First-principles data

Calculations on trigonal Ti4Mo3WC4N4 in P3m1, trigonal with PBE yield a net magnetic moment μ of 0.2 μB/atom.

With PBE, we obtain for the (001) face of tetragonal Ag4WO4 in I4/mmm, tetragonal (slab thickness = 4.8 Å) an electron affinity of 3.8 eV.

With PBE, we obtain for Ge3As4 in P-43m a crystal density of 5.106 g/cc, a mean nearest-neighbour (NN) spacing of 2.508 angstrom, a cell parameter a of 5.521 angstrom and a mean Ge–neighbor distance (4 nearest neighbors) of 2.508 angstrom.

With PET-OMat-S (machine-learned potential), we obtain for monoclinic Ta4Nb3MoC6 in Pm, monoclinic a formation energy of -0.5 eV per atom.

Calculations on substitutional Cu on the Ni site (Cu_Ni) in monoclinic CoNiAl2 in P2/m, monoclinic (doped with 25% copper) with PBE yield a N(E) within ~0.4 eV of EF of 0.705 states/eV per atom, a spin polarisation in the vicinity of the Fermi level of -31.35 %, a total magnetization of the cell of 2.704 Bohr magnetons and a largest on-site spin moment of 0.654 Bohr magnetons.

With r2SCAN, we obtain for the (001) face of ullmannite-type PdSbTe (slab thickness = 13.3 Å) a N(E) within ~0.2 eV of EF of 0.408 states/eV per atom.

Calculations on substitutional In on the Ge site (In_Ge) (next to 4 Ge) in trigonal SnGe2 in P3m1, trigonal (1-in-16 replacement) with LDA yield a N(E) within ~0.4 eV of EF of 0.138 states/eV per atom.

With PBEsol, we obtain for trigonal Ta6C2N in P312, trigonal a V/N of 13 A^3/atom.

Calculations on the (100) face of orthorhombic Sn2SSe in Pmn2_1, orthorhombic (slab thickness = 4.1 Å) with LDA yield an E_vac − E_VBM of 5.1 eV.

With LDA, we obtain for SrLaCuO4 in I4mm a V/N of 12 A^3/atom.

Calculations on the (001) face of rutile-type RuO2 (slab thickness = 4.7 Å) with PBE yield a workfunction of 4.5 eV. In experiments on RuO2 (P42/mnm), the work function is 5.1 eV.

With PW91, we obtain for Ga substituting for Zn (site 3 of 3) in MgZnO2 in P3m1 (16.7% Ga) (remark: doubtful) a total magnetization of the cell of 0.222 Bohr magnetons and a largest on-site spin moment of 0.044 Bohr magnetons.